DFT results

[HSE06 hybrid DFT] hexagonal BN, complex of C incorporated on the N sublattice and a B-on-N antisite defect, at the measured lattice, charge 0, spin 1/2, about C1 symmetry, nucleus: B with 1 N at 1.38 Å, 1 C at 1.50 Å and 1 B at 1.59 Å, 1.59 Å from the atom with the most spin (remark: in a test radical the isotropic part was over 25% off the all-electron value): smallest-magnitude principal value of the ¹¹B hyperfine tensor = 4.75 MHz, boron-11 HFC principal value (second largest in magnitude) = 10.3 MHz, ¹¹B principal hyperfine component Azz (largest in magnitude) = 39.6 MHz, core contribution to A_iso(¹¹B) = -11.6 MHz
[rev-vdW-DF2] Si-terminated Mo3Si(110) with subsurface interstitial Cl, 1.5 Cl/nm², most stable site at a depth of 2.15–4.3 Å: perpendicular height of chlorine measured from the outermost atoms of the clean surface = -4.02 Å, nearest-neighbor Cl–Si distance = 2.07 Å, nearest-neighbor Cl–Mo distance = 2.22 Å, AIM atomic charge q_Cl = -1.07 e
[r2SCAN+rVV10 with HSE06 band edges] Ge4SeS3 (P-1), Sc on Ge's site, an ordered alloy, on the 2i site with 3 S neighbours at a mean 2.44 Å, with the pure elements as reservoirs (remark: not checked against measurements): formation energy with the Fermi level at midgap = -2.98 eV, energetically most favorable charge state, Fermi level halfway between VBM and CBM = 1 e
[harmonic transition-state theory on RPBE//rev-vdW-DF2] the reaction Si2H6* → SiH3SiH2* + H* on Si-terminated CoSi2(111) precovered with 3.4 (EtCp) per nm², 1.49 nm² cell (remark: the layer has a lower arrangement that the search missed; the barrier may be too high, as the path starts above the reactants' lowest state; a lower path may have been missed; the reactant is unbound in this method, so this means little): log10 of the rate constant of the forward reaction in s⁻¹ at 200 °C = -19.5, log10 of the rate constant of the forward reaction in s⁻¹ at 300 °C = -14.1, log10 of the rate constant of the forward reaction in s⁻¹ at 400 °C = -10.3
[RPBE//rev-vdW-DF2] dissociation of adsorbed WCl into adsorbed W and Cl on the Si-terminated (112) surface of tetragonal WSi2 precovered with 12.1 Si per nm², 1.24 nm² surface supercell (remark: the surface itself rearranges): intrinsic activation energy of the surface step, from the adsorbed reactant = 0.41 eV, transition-state energy relative to that on the clean surface, both referenced to the gas phase = -0.34 eV
[HSE06 on r2SCAN geometries] amorphous phase of In-Ga-Zn-O with 1:4:1 cation stoichiometry, Ga atom (bonded to 4 O and 1 H; to 5 O without the defect; 1.82 Å from the defect) at an O vacancy holding one H (charge +1; as H on metal; the missing O was bonded to 3 Ga and 1 Zn; nearest metals Ga at 1.8 Å, Ga at 2.0 Å, Ga at 2.4 Å, Zn at 2.6 Å and Ga at 3.6 Å) (remark: such values missed their lab check; a learned potential made the glass): ⁷¹Ga quadrupolar coupling constant C_Q = 13.6 MHz
[r2SCAN meta-GGA] hexagonal La2O3, Cr incorporated on the La sublattice, overall spin moment 4 μB when the defect charge is -1, 5 μB when it is -2, metastable arrangement when it is -1 (remark: one charge is never the lowest (negative U); the spin is unsure; this method missed its lab check): (-2/-1) CTL above the VBM = 3.53 eV, (-2/-1) CTL below the CBM = 0.70 eV
[ωB97X-D3(BJ)] the gas-phase abstraction MoH2(EtCp)2 + OH → MoH2(cyclo[C(CH2CH2)CHCHCHCH])(EtCp) + H2O: activation entropy ΔS‡ at 298 K and 1 bar for the doublet pathway from isolated reactants = -120.5 J/(mol K), vibrational zero-point component of Δ‡H on the doublet PES referenced to the separated reactants = -7.6 kJ mol⁻¹
[r2SCAN meta-GGA] wurtzite BeO, complex of F incorporated on the O sublattice and B incorporated on the Be sublattice, in the q = -2 charge state (remark: such values missed their lab check): initial-state O 1s core-level binding energy shift relative to the pristine crystal for an atom 4.7 Å from the defect center = -2.36 eV
[HSE06 hybrid DFT] hafnon (HfSiO4), complex of a vacant O site and a Si-on-Hf antisite defect, charge +1, spin 1/2, about Cs symmetry, nucleus: O with 1 Si at 1.62 Å and 2 Hf at 2.12 to 2.28 Å, 1.62 Å from the atom with the most spin, mean of 2 alike (remark: this charge is never the stable one): PAW-sphere p spin population of the atom = 0.043 electrons
[r2SCAN-D4//ωB97X-D3(BJ)] the gas-phase dissociative electron attachment e⁻ + MgCp(vinyl) → Mg(vinyl)⁻ + Cp (remark: not checked against measurements): thermochemical onset at 0 K = 2.62 eV
[rev-vdW-DF2] Mg in place of one Al atom 2.9 Å below the Al-terminated NiAl(100) surface (remark: this method missed its lab check on pure metals): segregation energy E_seg with respect to the same type of site at a depth of 5.7 Å (negative if this site is favoured) = -0.19 eV